Simulation summary

Crystal  System  Method  Remark  Initial-state chemical shift of the Ga 1s binding energy from its mean in the defect-free film [eV]  ΔEB(Ga 1s, initial state) with respect to the same site in the defect-free cell [eV]
amorphous In-Ga-Zn oxide (In:Ga:Zn = 2:3:1)  Ga atom (bonded to 5 O; 3.62 Å from the defect) (the lower in shift of 2 such) at an O vacancy (charge 0; the missing O was bonded to 1 In and 2 Ga; nearest metals In at 1.3 Å, Ga at 1.8 Å, Ga at 2.4 Å, In at 3.3 Å and Zn at 3.5 Å)  r2SCAN  not checked against measurements; a learned potential made the glass; with the core hole its sign may differ  -0.08  0.09
amorphous Ga-Zn-O with Ga:Zn = 1:1  Ga atom (bonded to 4 O; 3.46 Å from the defect) at interstitial H (charge +1; as a hydroxyl; nearest metals Ga at 2.3 Å, Zn at 2.4 Å, Zn at 2.5 Å, Ga at 2.7 Å and Ga at 2.8 Å)  r2SCAN  not checked against measurements; a learned potential made the glass; without the cell's charged background, about 0.2 eV higher per unit of positive charge; with the core hole its sign may differ  0.55  0.12
amorphous Ga2O3  Ga atom (bonded to 4 O; 3.70 Å from the defect) at an O vacancy holding one H (charge +1; as H on metal; the missing O was bonded to 3 Ga; nearest metals Ga at 1.9 Å, Ga at 2.0 Å, Ga at 2.4 Å, Ga at 2.8 Å and Ga at 3.6 Å)  r2SCAN  not checked against measurements; a learned potential made the glass; without the cell's charged background, about 0.2 eV higher per unit of positive charge; with the core hole its sign may differ  0.39  0.06
amorphous Ga-Zn-O with Ga:Zn = 2:1  Ga atom (bonded to 4 O; 3.23 Å from the defect) at interstitial H (charge -1; as H on metal; nearest metals Ga at 1.6 Å, Ga at 2.5 Å, Zn at 2.6 Å, Ga at 2.9 Å and Ga at 3.1 Å)  r2SCAN  not checked against measurements; a learned potential made the glass; usually not the lowest form at this charge; without the cell's charged background, about 0.2 eV higher per unit of positive charge; with the core hole its sign may differ  -0.30  -0.05